Computed values

RPBE on rescaled r²SCAN geometries predicts that O trapped at a vacancy of C in Ti3SiC2 (P63/mmc) (O next to 6 Ti, including the vacancy's formation, O taken from H2O with release of H2, removed C referred to the pure element) (remark: not checked against measurements) has an energy of solution ΔE_sol (ZPE not included) of -0.57 eV and a zero-point-corrected dissolution energy (zero-point term from r²SCAN) of -0.78 eV.
r²SCAN+rVV10 on r²SCAN geometries gives amorphous Si4O5N2 with one added Co atom (charge 0, mean over cells' lowest sites) (remark: not checked against measurements; a learned potential made the glass; charge or spin leaves the guest in some cells) a solution energy with respect to elemental bulk Co of 1.75 eV and a solution energy relative to a free cobalt atom of -3.15 eV.
PBEsol on r²SCAN geometries gives Nb on Al's site in AuAl2 (Fm-3m) (rich limits set by the pure elements or spontaneous vacancies, ignoring other compounds) (remark: not checked against measurements) a Nb impurity formation energy in the Au-rich limit, referenced to bulk Nb of 1.13 eV and a Nb impurity formation energy in the Al-rich limit, referenced to bulk Nb of 1.81 eV.
r²SCAN+rVV10 predicts that one HF molecule in BSG dielectric containing four boron atoms per 15 silicon atoms (represented by Si30B8O72) (at one cell's lowest site, centred 2.64 Å from the nearest atom of the undisturbed glass, closest contact H to O 1.69 Å) (remark: not checked against measurements; the glass is a bond-switching model) has an energy of solution from the gas phase (negative if energetically favourable) of -0.56 eV and a zero-point vibrational energy (ZPVE) correction to the solution energy of 0.07 eV.
PBEsol on r²SCAN geometries predicts that gallium incorporated on the scandium sublattice in ScAl (Pm-3m) (remark: not checked against measurements) has a dissolution energy of Ga with elemental bulk Ga and Sc as reference states of 1.05 eV.
optB86b-vdW on r²SCAN geometries gives rhenium incorporated on the molybdenum sublattice in dimolybdenum nitride (I41/amd) (remark: not checked against measurements; the host's order may not be its lowest; the perfect host can distort, which makes this less sure; may not be converged with the cell's size) a dissolution energy of Re with elemental bulk Re and Mo as reference states of 0.68 eV.
RPBE on r²SCAN geometries predicts that a substitutional scandium impurity in zirconium (P63/mmc) (remark: not checked against measurements) has a Sc defect formation energy (reference: elemental bulk Sc) of -0.13 eV.
RPBE on rescaled r²SCAN geometries predicts that interstitial P in TiSi2 (Fddd) (most stable site, P taken from P2 gas) (remark: not checked against measurements; the lowest interstitial has a host atom off its site, which may take a high barrier to reach; in the undisturbed crystal it would dissolve less, bind to vacancies more strongly and perhaps move faster) has an energy of solution ΔE_sol (ZPE not included) of 1.43 eV and a zero-point-corrected dissolution energy (zero-point term from r²SCAN) of 1.45 eV.
DFT-r2SCAN predicts that amorphous Zr2Al2O7 with one added W atom (charge +2, Fermi level at mid-gap, mean over cells' lowest sites) (remark: not checked against measurements; a learned potential made the glass) has a solution energy with respect to elemental bulk W of 2.52 eV and a solution energy relative to a free tungsten atom of -5.40 eV.
r²SCAN+rVV10 on rescaled r²SCAN geometries gives interstitial S in Ni3Si (Pm-3m) (most stable site, S next to 6 Ni and 2 Si, S taken from S2 gas) (remark: not checked against measurements; the small cell strains the interstitial, raising its energy) an energy of solution ΔE_sol (ZPE not included) of 3.53 eV and a zero-point-corrected dissolution energy (zero-point term from r²SCAN) of 3.57 eV.
PBEsol on r²SCAN geometries predicts that molybdenum incorporated on the silicon sublattice in palladium silicide (P-62m) (the lowest of the inequivalent sites) (remark: not checked against measurements) has a dissolution energy of Mo with elemental bulk Mo and Si as reference states of 3.73 eV.
DFT-r2SCAN predicts that amorphous Y2Si2O7 with one added Mo atom (charge +2, Fermi level at mid-gap, mean over cells' lowest sites) (remark: not checked against measurements; a learned potential made the glass) has a solution energy with respect to elemental bulk Mo of 2.39 eV and a solution energy relative to a free molybdenum atom of -3.23 eV.
optB86b-vdW on r²SCAN geometries gives a substitutional iron impurity in rhenium (P63/mmc) (remark: not checked against measurements) a Fe defect formation energy (reference: elemental bulk Fe) of 0.22 eV.
RPBE on r²SCAN geometries predicts that a tantalum interstitial defect in titanium carbide (Fm-3m) (remark: not checked against measurements; it pushes an atom of Ti off its site) has a Ta defect formation energy (reference: elemental bulk Ta) of 7.29 eV.
DD-PBE0 on r²SCAN geometries gives an extra Ni atom in amorphous Al2SiO5 (charge +3, Fermi level at mid-gap, mean over cells' lowest sites) (remark: not checked against measurements; a learned potential made the glass; an electronic state is unsure) a solution energy relative to a free nickel atom of 0.40 eV.
r²SCAN+rVV10 on rescaled r²SCAN geometries predicts that boron trapped by the zirconium vacancy in zirconium disilicide (Cmcm) (B next to 3 Si and 1 Zr, host Si displaced off the lattice sites, including the vacancy's formation, B taken from B2H6 with release of H2, removed Zr referred to the pure element) (remark: not checked against measurements) has an energy of solution ΔE_sol (ZPE not included) of 4.70 eV and a zero-point-corrected dissolution energy (zero-point term from r²SCAN) of 4.35 eV.
PBEsol on r²SCAN geometries gives a silver interstitial defect in Ti2AlN (P63/mmc) (remark: not checked against measurements) an Ag defect formation energy (reference: elemental bulk Ag) of 2.39 eV.
RPBE on r²SCAN geometries gives Be on Ti's site in TiAlN2 (I41/amd) (an ordered alloy) (remark: not checked against measurements) a dissolution energy of Be with elemental bulk Be and Ti as reference states of 1.86 eV.
PBEsol on r²SCAN geometries predicts that a vanadium interstitial defect in tantalum disilicide (P6222) (remark: not checked against measurements) has a V defect formation energy (reference: elemental bulk V) of 3.71 eV.
r²SCAN on r²SCAN+rVV10 geometries gives one Ar atom in amorphous-phase InGaZnO4 (at one cell's lowest site, centred 2.09 Å from the nearest atom of the undisturbed glass, closest contact Ar to Zn 2.49 Å) (remark: not checked against measurements; a learned potential made the glass; bonds of the glass change) an energy of solution from the gas phase (negative if energetically favourable) of 1.58 eV.
DD-PBE0 on r²SCAN geometries gives an extra Y atom in phosphosilicate glass with one P to eight Si (charge +1, Fermi level at mid-gap, mean over cells' lowest sites) (remark: not checked against measurements; the glass is a bond-switching model) a solution energy relative to a free yttrium atom of -7.96 eV.
r²SCAN on r²SCAN+rVV10 geometries gives one He atom in amorphous-phase CaMgSi2O6 (at one cell's lowest site, centred 2.6 Å from the nearest atom of the undisturbed glass, closest contact He to O 2.65 Å) (remark: not checked against measurements; a learned potential made the glass) an energy of solution from the gas phase (negative if energetically favourable) of 0.07 eV.
r²SCAN+rVV10 predicts that one Kr atom in amorphous-phase Ta2O5 (at one cell's lowest site, centred 2.81 Å from the nearest atom of the undisturbed glass, closest contact Kr to O 2.96 Å) (remark: not checked against measurements; a learned potential made the glass) has an energy of solution from the gas phase (negative if energetically favourable) of 0.10 eV and a zero-point vibrational energy (ZPVE) correction to the solution energy of 0.02 eV.
r²SCAN+rVV10 on rescaled r²SCAN geometries predicts that a chlorine interstitial defect in dititanium nitride (P42/mnm) (most stable site, Cl taken from Cl2 gas) (remark: not checked against measurements; the lowest interstitial has a host atom off its site, which may take a high barrier to reach; in the undisturbed crystal it would dissolve less, bind to vacancies more strongly and perhaps move faster) has an energy of solution ΔE_sol (ZPE not included) of 1.37 eV and a zero-point-corrected dissolution energy (zero-point term from r²SCAN) of 1.43 eV.